First-principles data

crystal & space group & case & functional & remark & formation energy with the Fermi level at midgap [eV] \\
\hline
orthorhombic TbErAg$_{2}$Se$_{4}$ & #35 & Mg dopant on an Er site, at the allowed chemical potentials that minimize its formation energy & r2SCAN with HSE06 band edges & - & -0.16 \\
CuGa2AsSe2 & I-4m2 & interstitial H, in the growth that favours it most & r2SCAN with HSE06 band edges & further charges may be stable & 1.67 \\